Simulation summary

alpha-Sn (space group Fd-3m), (111) surface, 11.3 Å film, hydrogen-capped
functional: PBE
remark: doubtful: it includes the strain energy of another functional's geometry
surface formation energy with respect to the bulk and H2 molecules: 0.334 J/m2

3C-SiC, (110) surface plane, 6.2 Å film with H-terminated surfaces
functional: r2SCAN
surface formation energy with respect to the bulk and H2 molecules: -0.065 J/m2